porous organosilicate glass (SiCOH) with two methyl groups to three Si (modelled as Si27C18O45H54), reaction Si-CH3 + CH3OH → Si-OCH3 + CH4 of one molecule with one Si-CH3 bond, mean over 3 typical bonds; r²SCAN+rVV10 (remark: barely checked against measurements; the glass is a bond-switching model; probably about 0.2 eV too low, to judge by coupled cluster on molecules); transition-state energy (relative to the free gas and the empty glass): 1.62 eV; activation barrier (from the molecule's lowest state beside the bond): 2.13 eV
HfAl2O5 with an amorphous structure, reaction Hf-O + NH3 → Hf-NH2 + H-O of one molecule with one Hf-O bond, mean over 2 typical bonds; r²SCAN on r²SCAN+rVV10 geometries (remark: barely checked against measurements; a learned potential made the glass; probably about 0.2 eV too low, to judge by coupled cluster on molecules; the search is unsure in glasses with a metal; the molecule may have easier ways to react; at some sites the attacked bond doesn't fully break); transition-state energy (relative to the free gas and the empty glass): 2.74 eV
Si44O66 model of amorphous SiOₓ with x = 1.5, reaction Si-Si + H2 → Si-H + H-Si of one molecule with one Si-Si bond, mean over 2 typical bonds; PBE0-D3(BJ) on r²SCAN+rVV10 geometries (remark: barely checked against measurements; the glass is a bond-switching model; probably about 0.2 eV too low, to judge by coupled cluster on molecules); transition-state energy (relative to the free gas and the empty glass): 2.26 eV; activation barrier (from the molecule's lowest state beside the bond): 2.21 eV
Si(100)(2×1)-H, one H atop each dimer atom, etch step (*Si)SiCl3 + Cl(g) → *Si• + SiCl4(g) (Cl• breaking the last Si-Si back bond; once the site has reacted with 2 HCl), 1.18 nm² cell; HSE06-D3(BJ)//r²SCAN+rVV10 (remark: this method missed its lab check on barriers; a barrierless path may exist; its electronic state is in doubt; semilocal DFT tends to lower or remove radicals' barriers; the path was followed in a higher electronic state; without the halogen atom's spin-orbit coupling); transition-state energy (relative to the separated reactants): 0.28 eV
Si4O5N2 with an amorphous structure, reaction Si-O + HCl → Si-Cl + H-O of one molecule with one Si-O bond, at one 1.63 Å bond picked for a low transition state, with the attacked Si bonded to 3 O and 1 N, and the leaving O to 2 Si at an angle of 131° to the bond; r²SCAN+rVV10 (remark: barely checked against measurements; a learned potential made the glass; probably about 0.2 eV too low, to judge by coupled cluster on molecules; the attacked bond doesn't fully break); transition-state energy (relative to the free gas and the empty glass): 0.46 eV; activation barrier (from the molecule's lowest state beside the bond): 0.91 eV
β-Si3N4(0001) with 6.0 surface NH2 and 6.0 surface NH species per square nanometre, reaction N-SiH(NMe2)2* + NH2 → N-SiH(NH2)(NMe2)* + NMe2 (ligand's substitution by a radical; following N-H* + SiH(NMe2)3 → N-SiH(NMe2)2* + HNMe2; the grafted Si is bonded to one NH of the surface), 1.50 nm² cell; rev-vdW-DF2//r²SCAN+rVV10 (remark: not checked against measurements; a barrierless path may exist); transition-state energy (relative to the separated reactants): -0.26 eV; reverse barrier (from the adsorbed products): 0.76 eV
OH-functionalized amorphous Ta2O5 at 4.7 OH/nm², etch step *Ta + *OH + HF(g) → *Ta-F + H2O(g) (HF turning OH into H2O), at a site with one Ta that starts bonded to O at 1.90, O at 1.90, O at 1.90, O at 2.04, O at 2.09 and O at 2.10 Å, 1.27 nm² cell; rev-vdW-DF2//r²SCAN+rVV10 (remark: not checked against measurements; a higher saddle may lie on the way; one patch of a glass that a learned potential made; the saddle covers only a later part of the step; the surface is metastable, as it has a lower form); transition-state energy (relative to the separated reactants): -0.48 eV
As2Se3 with an amorphous structure, reaction Se-Se + H2O → Se-OH + H-Se of one molecule with one Se-Se bond, at one 2.37 Å bond picked as typical, with the attacked Se bonded to 1 Se and 1 As, and the leaving Se to 1 Se and 1 As at an angle of 101° to the bond; PBE0-D3(BJ) on r²SCAN+rVV10 geometries (remark: barely checked against measurements; a learned potential made the glass; probably about 0.2 eV too low, to judge by coupled cluster on molecules); transition-state energy (relative to the free gas and the empty glass): 1.52 eV; activation barrier (from the molecule's lowest state beside the bond): 1.77 eV